| crystal | symmetry | case | theory | remark | emission width at 300 K (hole capture at charge 0) [eV] |
|---|---|---|---|---|---|
| h-BN | P63/mmc, #194 | substitutional hafnium on the boron site | DD-RSH-CAM | this method missed its lab check on levels | 0.77 |
| diamond (C) | - | rhodium on a lattice site | HSE06 | - | 0.42 |